First-principles data

famatinite-type Cu3AsSe4 (-0.8% uniaxial strain parallel to [001]) was studied in HISS (remark: doubtful), where its calculated band gap equals 0.97 eV. Measurements on unstrained Cu3AsSe4 (I-42m) find a band gap of 0.88 eV (298 K). Within HSE, w-BN (P63mc) (+1.2% uniaxial strain along [1-100]) is found to have a calculated band gap of 6.64 eV. In the lab, unstrained BN (hexagonal, P63/mmc) shows a band gap of 6.4 eV (approximate). Ag5Sn (P2/m, monoclinic) was studied in HSE, where its calculated band gap equals 0.00 eV. Co2HfSi2 (I4/mmm) (+0.75% biaxial strain in the (100) plane) was studied in HSE, where its calculated band gap equals 0.00 eV.